We ran r2SCAN on HSE06 geometries on the point defect Mo_Si in Si (elemental silicon) (q = 0, S = 1, ~T_d) and found that its total spin population on the Mo atoms is 1.71 electrons and its total spin population on the Si atoms is 0.29 electrons.